Compound, Case, Theory, Result
"Si(100)-(2×1), with one NH2 and one H on each dimer, and every NH2 on the same side of the row", "recoil ejection of Si(NH2) from the surface, single trajectory, recoil energy 8.5 eV, whole Si(NH2) group kicked along the outward surface normal, 3 Si–Si bonds to the surface, group's Si atom 2.25 Å below the topmost atom, 1.18 nm² cell, 0 K", r2SCAN molecular dynamics, sphere-integrated magnetic moment on the Si(NH2) fragment after 8.71 fs 0.00 μB; sphere-integrated magnetic moment on the Si(NH2) fragment after 17.71 fs 0.00 μB; sphere-integrated magnetic moment on the Si(NH2) fragment after 29.71 fs 0.18 μB; sphere-integrated magnetic moment on the Si(NH2) fragment after 44.71 fs 0.00 μB; sphere-integrated magnetic moment on the Si(NH2) fragment after 62.31 fs 0.00 μB; sphere-integrated magnetic moment on the Si(NH2) fragment after 82.21 fs 0.00 μB
β-Si3N4(10-10) with surface densities of 4.5 nm⁻² for NH2 and 4.5 nm⁻² for NH, "recoil ejection of Si(NH2) from the surface, 1.32 nm² cell, 0 K, one simulation of a 18.95 eV kick along the outward normal to the whole Si(NH2) unit, which is anchored by 3 Si-N bonds and whose Si sits 2.23 Å below the top atom", r2SCAN molecular dynamics, sphere-integrated magnetic moment on the Si(NH2) fragment after 65.93 fs 0.00 μB; sphere-integrated magnetic moment on the Si(NH2) fragment after 79.98 fs 0.12 μB; sphere-integrated magnetic moment on the Si(NH2) fragment after 96.18 fs 0.22 μB